AgGeSbO5 (space group C2/c) was studied in HSE06, where its theoretical VBM–CBM gap equals 2.11 eV.